First-principles data

[r2SCAN meta-GGA] ordered Hf₀.₅Zr₀.₅O₂ (Pc), Oᵢ–Oᵢ center, chemically ordered alloy, most stable configuration at every charge state (remark: not checked against measurements): relaxation volume in charge state 0 = 12.3 Å³, slope of the defect formation energy versus biaxial strain in the (001) plane (tensile positive) for charge state 0 = -103 meV/%, slope of defect formation energy vs. axial tensile strain, uniaxial stress in the [100] direction, q = 0 = -59 meV/%